First-principles data

| formula | theory | remark | result |
|---|---|---|---|
| fcc Ag Σ83(119)[1-10] STGB | RPBE | the same calculation in r2SCAN missed its lab check; a lower structure may exist; may depend on the cell's size | EGB 0.336 J m⁻² |
| Σ89 (994)[1-10] symmetric tilt grain boundary in bcc Mo | PBEsol | the same calculation in r2SCAN missed its lab check | EGB 2.222 J m⁻² |
| Σ11 (332)[1-10] symmetric tilt grain boundary in rock-salt TaC | PBEsol | not checked against measurements; a lower structure may exist | EGB 2.020 J m⁻² |
| Σ49 (9-14)[11-2] symmetric tilt grain boundary in fcc Ir | r²SCAN | this method missed its lab check | EGB 1.928 J m⁻²; interface excess volume per area 0.42 angstrom |
| (112)[1-10] STGB in rutile TiO2 | PBEsol | not checked against measurements; may depend on the cell's size | EGB 0.702 J m⁻² |
| Σ3 (110) twist grain boundary in bcc Nb | PBEsol | the same calculation in r2SCAN missed its lab check | EGB 0.280 J m⁻² |
| asymmetric 44.4° grain boundary (1 -11 5)/(-1 -1 1) (Σ21) in CsCl-type RuAl | PBEsol | not checked against measurements | EGB 1.8 J m⁻² |
| Σ29 (520)[001] symmetric tilt grain boundary in CsCl-type IrAl | r²SCAN | not checked against measurements | EGB 1.497 J m⁻²; interface excess volume per area 0.54 angstrom |
| (32-52) twin in hexagonal close-packed zirconium | RPBE | the same calculation in r2SCAN missed its lab check; a lower structure may exist; may depend on the cell's size | EGB 0.578 J m⁻² |
| (112)[1-10] symmetric tilt grain boundary in θ-CuAl2 | r²SCAN | not checked against measurements; may include another fault beside the boundary; a lower structure may exist | EGB 0.232 J m⁻²; interface excess volume per area 0.06 angstrom |
| Σ99 [1-10](557) symmetrical tilt boundary of an FCC Cu bicrystal | PBEsol | the same calculation in r2SCAN missed its lab check; a lower structure may exist; may depend on the cell's size | EGB 0.660 J m⁻² |
| asymmetric 52.2° grain boundary (3 -4 0)/(2 -11 10) (Σ75) in fluorite CoSi2 | RPBE | not checked against measurements | EGB 1.13 J m⁻² |